Calculated properties

At the GGA-PBE level, Nowotny–Juza lithium zinc phosphide (under biaxial strain of -2% in the (001) plane) shows a lowest zone-center optical phonon frequency (negative if imaginary) of 229.8 cm-1, an ε_∞ (isotropic average) of 9.853 and a directionally averaged long-wavelength refractive index of 3.139.

According to CHGNet 0.3.0 (machine-learned potential), La2CoTiO6 in P4/mmm has a lowest zone-center optical phonon frequency (negative if imaginary) of -62.36 cm-1.

At the SevenNet-0 (machine-learned potential) level, Nd2PdO4 in I4/mmm shows a lowest zone-center optical phonon frequency (negative if imaginary) of -54.44 cm-1.

At the PET-OMat-S (machine-learned potential) level, MoCr3O8 in Pm shows a lowest zone-center optical phonon frequency (negative if imaginary) of -31.35 cm-1.

According to PET-MAD-S 1.6 (machine-learned potential), ordered InP0.5Sb0.5 in R3m has a lowest zone-center optical phonon frequency (negative if imaginary) of 44.28 cm-1.

At the PET-OMat-S (machine-learned potential) level, WSiC2 in P3m1 (under biaxial strain of +2.25% in the (0001) plane) shows a lowest zone-center optical phonon frequency (negative if imaginary) of 132.6 cm-1.

At the GGA-PBE level, CsRb3H2Br2 in I4/mmm shows a lowest zone-center optical phonon frequency (negative if imaginary) of -57.03 cm-1, an ε_∞ (isotropic average) of 2.613, a directionally averaged long-wavelength refractive index of 1.616 and a birefringence (n_e − n_o) of 0.003.

According to EAM (force field), Fe2CoNi in P2/m has a lowest zone-center optical phonon frequency (negative if imaginary) of 76.88 cm-1.

At the GGA-PBEsol level, β-tridymite silicon dioxide (uniaxial [0001] strain of +0.8%) shows a lowest zone-center optical phonon frequency (negative if imaginary) of -81.70 cm-1.

At the PET-MAD-S 1.6 (machine-learned potential) level, RhPt in R-3m (under biaxial strain of +0.8% in the (0001) plane) shows a lowest zone-center optical phonon frequency (negative if imaginary) of 131.1 cm-1.

According to PET-OMat-S (machine-learned potential), MgCdAsCl in P3m1 has a lowest zone-center optical phonon frequency (negative if imaginary) of 25.09 cm-1.

At the GGA-PBEsol level, tungsten mononitride in P6_3/mmc shows a lowest zone-center optical phonon frequency (negative if imaginary) of 80.99 cm-1.

At the PET-OMAD-S (machine-learned potential) level, AlSn in P-6m2 (uniaxial [0001] strain of -1.5%) shows a lowest zone-center optical phonon frequency (negative if imaginary) of 113.3 cm-1.

According to MACE-MPA-0 (machine-learned potential), a 2D slab of gallium(II) selenide (uniaxial ΔL/L_0 = -1.5% along the in-plane direction orthogonal to a shortest lattice vector) has a lowest zone-center optical phonon frequency (negative if imaginary) of 57.28 cm-1.

At the SevenNet-0 (machine-learned potential) level, Pb3Si in P-4m2 (remark: doubtful: it relaxed to a cell whose proportions differ from the given one's by over 8%) shows a lowest zone-center optical phonon frequency (negative if imaginary) of 25.41 cm-1.

At the GGA-PBE level, L10 PdHg ((001) biaxial strain, ε_∥ = +4.5%, ε_⊥ = 0) shows a lowest zone-center optical phonon frequency (negative if imaginary) of 86.03 cm-1.